DFT results

Sr2CdBi2 [Cmc2_1] / DFT (PBEsol) / shear modulus (VRH average) 16.17 GPa / polycrystalline Young's modulus (Hill) 40.92 GPa / VRH Poisson's ratio 0.265 / polycrystalline longitudinal elastic wave velocity v_l 2.715 km/s / transverse acoustic velocity v_T in polycrystalline form 1.535 km/s / Debye temperature (elastic) 156.7 K